Calculated properties

With HSE06 hybrid DFT, we obtain for NaCu2VS4 in P-42m (on the lattice of NaCu2VSe4) a me* of 2.69 m0.